Within r2SCAN, Ti5Al2Sn (I4/mmm) is found to have an electric field gradient Vzz at Al of -2.11 ×10²¹ V/m², an asymmetry parameter of the electric field gradient at Al of 0.00, an Al quadrupolar coupling constant CQ (absolute value) of 7.48 MHz, a highest Al NQR frequency of 2.24 MHz, an electric field gradient Vzz at Sn of 1.03 ×10²¹ V/m² and an asymmetry parameter of the electric field gradient at Sn of 0.00.
Ba2BiTeO6 (Fm-3m) was studied in r2SCAN, where its average volume per atom equals 16.3 Å³/atom.
Fe2TaHf (Fm-3m, No. 225) was studied in r2SCAN, where its density of states at the Fermi level with spin-orbit coupling equals 0.60 per eV per atom and its atomization energy per atom with SOC equals 5.78 eV/atom.
Within r2SCAN, RhNi5Se8 (F-43m, No. 216) is found to have an electric field gradient Vzz at Rh of 0.00 ×10²¹ V/m².
Within r2SCAN, GaIn3IrSr (Pmma, No. 51) is found to have a real permittivity ε′ at 633 nm of 0.17 and an optical dielectric constant (imaginary part, 633 nm) of 31.
CuNi5B2 (Immm, No. 71) was studied in r2SCAN, where its 450 nm reflectance equals 49 %, its 550 nm reflectance equals 53 %, its 633 nm reflectance equals 56 % and its 650 nm reflectance equals 56 %.
NpY2Cs3Te6 (C2/m, No. 12) was studied in r²SCAN+rVV10, where its ΔHf equals -1.59 eV/atom.
InZnPt2 (P4/mmm, No. 123) was studied in r2SCAN, where its imaginary dielectric function ε2 (interband only) at 0.5 eV equals 56, its imaginary dielectric function ε2 (interband only) at 0.75 eV equals 24, its imaginary dielectric function ε2 (interband only) at 1 eV equals 23, its imaginary dielectric function ε2 (interband only) at 1.25 eV equals 17, its imaginary dielectric function ε2 (interband only) at 1.5 eV equals 13 and its imaginary dielectric function ε2 (interband only) at 2 eV equals 8.8.
Ge2OBr2 (C2/m, No. 12) was studied in r²SCAN+rVV10, where its electron effective mass at 16° from [10−1] equals 0.30 mₑ, its electron mass parallel to the b-axis equals 1.9 mₑ and its electron effective mass at 17° from [101] equals 2.3 mₑ.
Ag7Cu3 (Cm, No. 8) was studied in r2SCAN, where its ΔHf equals 0.06 eV/atom.
Sn5Ru3Sm2 (I-43m, No. 217) was studied in r2SCAN, where its stiffness coefficient c11 equals 176 GPa, its stiffness coefficient c12 equals 86.7 GPa and its stiffness coefficient c44 equals 37.4 GPa.
Within r2SCAN, ScAc3P2N6 (P-3m1, No. 164) is found to have an electric field gradient Vzz at Sc of -0.45 ×10²¹ V/m², an asymmetry parameter of the electric field gradient at Sc of 0.00, a Sc quadrupolar coupling constant CQ (absolute value) of 2.39 MHz, a highest Sc NQR frequency of 0.512 MHz, an electric field gradient Vzz at P of -7.96 ×10²¹ V/m² and an asymmetry parameter of the electric field gradient at P of 0.00.
Within r2SCAN, Y6Pd5Cu (Cmmm) is found to have a real permittivity ε′ at 633 nm of -5.8 and an optical dielectric constant (imaginary part, 633 nm) of 9.4.
MgP4O11 (P21/c, No. 14) was studied in r2SCAN, where its effective hole mass parallel to a equals 1.9 mₑ.
Within r2SCAN, InPd2Ho2 (P4/mbm, No. 127) is found to have a 450 nm reflectance of 49 %, a 550 nm reflectance of 48 %, a 633 nm reflectance of 52 % and a 650 nm reflectance of 53 %.
MoCrO4Cl (C2/m, No. 12) was studied in r²SCAN+U, where its mean local plus induced spin moment per Cr atom equals 3 μ_B.
SnCdGe2Cl8 (P-1, No. 2) was studied in r²SCAN+rVV10, where its ΔHf equals -1.09 eV/atom.
C6H10N4O6 (C2/c, No. 15) was studied in r²SCAN+rVV10, where its average Bader volume of C equals 10.4 Å³, its average Bader volume of H equals 3.9 Å³, its average Bader volume of O equals 16.3 Å³ and its average Bader volume of N equals 9.3 Å³.
Within r²SCAN+U shifted to the HSE06 gap, NiCs2SF6 (I4/mmm, No. 139) is found to have a static index of refraction (electronic only) of 1.66, an ε_inf of 2.75, a n at 589 nm of 1.68, a Δn(λ → ∞) of 0.177, a refractive-index anisotropy at 589 nm of 0.195 and a νd of 38.
Within r2SCAN, GaHf2C (R3m, No. 160) (remark: metallic, and in good metals electrons carry most of the heat) is found to have an electron thermal conductivity ke at 300 K (WF law) of 37 W/m-K, a bulk/shear modulus ratio of 1.41, a longitudinal sound velocity vL of 5.04 km/s, a shear-wave speed cs of 3.05 km/s, an average speed of sound of 3.37 km/s, a T_Debye of 396 K and a minimum lattice thermal conductivity of 0.97 W/m-K.
Within r2SCAN, Gd2CBr (P63/mmc, No. 194) is found to have a stiffness coefficient c11 of 143 GPa, a stiffness coefficient c12 of 38.6 GPa, a stiffness coefficient c13 of 39.5 GPa, a stiffness coefficient c33 of 124 GPa and a stiffness coefficient c44 of 41.2 GPa.
ZnYKCl6 (P-31c, No. 163) was studied in r²SCAN+rVV10, where its normalized first moment of the occupied Cl 3p projected density of states about the VBM equals -1.09 eV.
Within r2SCAN, Sn3TiSr (P63/mmc, No. 194) is found to have a number of electrons in occupied 3d states per Ti atom of 3.0, an occupied Ti 3d band center relative to the Fermi level of -1.15 eV, a number of electrons in occupied 5s states per Sn atom of 1.5, an occupied Sn 5s band center relative to the Fermi level of -7.13 eV, a number of electrons in occupied 5p states per Sn atom of 3.0 and an occupied Sn 5p band center relative to the Fermi level of -2.11 eV.
Within r²SCAN+U, TiFe2Ba3O8 (Ama2, No. 40) is found to have a net magnetic moment μ of 0.00 μB/atom.